Simulation summary

We ran PBEsol ΔSCF on r2SCAN+rVV10 geometries on a Zr atom (in C7H10NZr; bonded to N and 6 C, and to 2 O of the surface) of the adsorbed product of the step O-Zr(C5H5)(NMe2)2* → O-Zr(C5H5)(NMeCH2)* + HNMe2 (earlier: ZrCp(NMe2)3 binds at O-H and loses NMe2 as HNMe2) on hydroxylated monoclinic ZrO2(-111), with 4.5 bridging OH per nm² (coverage 0.75 per nm²) (remark: not checked against measurements; the product may have lower forms; less sure for a transition metal in a compound) and found that its zirconium 3d5/2 core-level binding-energy shift relative to gas-phase CpZr(NMe2)3 Zr bonded to 3 N and 5 C is -0.47 eV.